Computed values

The Mg-Ti pair (MgSi–TiSi) in 4H-CSi (P63mc, no. 186) (4H polytype, charge 0, spin 1, on the quasi-cubic site of Si and the quasi-cubic site of Si, about C1 symmetry, nucleus: Ti with 4 C at 1.91 to 2.03 Å, part of the defect, 4.98 Å from the atom with the most spin) was studied in DD-PBE0 on HSE06 geometries (remark: transition-metal guests' couplings missed their lab check; the ground state is unsure; the orbital term is left out, and may be large), where its ⁴⁷Ti anisotropic hyperfine coupling b (A∥ = a + 2b) equals 0.25 MHz. The Si-Ti pair (SiAl–TiAl) in AlN (charge +1, spin 1/2, about C1 symmetry, nucleus: Ti with 4 N at 1.95 to 2.06 Å, part of the defect and with the most spin) was studied in DD-PBE0 on HSE06 geometries (remark: transition-metal guests' couplings missed their lab check; the orbital term is left out, and may be large), where its ⁴⁷Ti anisotropic hyperfine coupling b (A∥ = a + 2b) equals 15.8 MHz.